{"formula": "monoclinic Fe₂CoMn₃", "sg": "P2/m", "case": "-0.5% (010) biaxial strain", "xc": "CHGNet 0.3.0 (machine-learned potential)", "V/N [Å3/atom]": 10.5}
{"formula": "orthorhombic Zr₂Co₂Li", "sg": "Immm", "case": "-1% [010] uniaxial strain", "xc": "DFT-r2SCAN", "V/N [Å3/atom]": 15.5}
{"formula": "triclinic CsRbBi₂O₅", "sg": "P1", "xc": "DFT-PBEsol", "V/N [Å3/atom]": 22.7}
{"formula": "tetragonal CaAuZn₃", "sg": "I4mm", "xc": "DFT-PBEsol", "V/N [Å3/atom]": 18.8}
{"formula": "rhombohedral Y₄Al₃N₇", "sg": "R3m", "xc": "DFT-r2SCAN", "V/N [Å3/atom]": 11.9}
{"formula": "monoclinic Hf₄ZrTiN₄O₆", "sg": "Cm", "xc": "DFT-r2SCAN", "V/N [Å3/atom]": 13.5}
{"formula": "orthorhombic Cu₃In₂Sn", "sg": "Amm2", "xc": "DFT-r2SCAN", "V/N [Å3/atom]": 18.3}
{"formula": "monoclinic Nb₅Ir", "sg": "C2/m", "xc": "DFT-PBEsol", "V/N [Å3/atom]": 16.9}